DFT results

[rVV10] GeSb₂S₂Te₂ (space group No. 160): computed band gap = 0.40 eV
[MACE-MPA-0 (machine-learned potential)] TiPd₂Ag (space group No. 59): incompressibility = 147 GPa